{"compound": "Ba₈Zn₂In₃", "space_group": "P2/m", "method": "r2SCAN meta-GGA", "elastic tensor component C11 [GPa]": 28.7, "elastic tensor component C12 [GPa]": 5.8, "elastic tensor component C13 [GPa]": 11.4, "elastic tensor component C22 [GPa]": 32.4, "elastic tensor component C23 [GPa]": 10.2, "elastic tensor component C33 [GPa]": 26.6}
{"compound": "ZnBeS₂", "space_group": "Pna2₁", "method": "r2SCAN meta-GGA", "elastic tensor component C11 [GPa]": 154, "elastic tensor component C12 [GPa]": 59.0, "elastic tensor component C13 [GPa]": 41.3, "elastic tensor component C22 [GPa]": 158, "elastic tensor component C23 [GPa]": 43.5, "elastic tensor component C33 [GPa]": 186}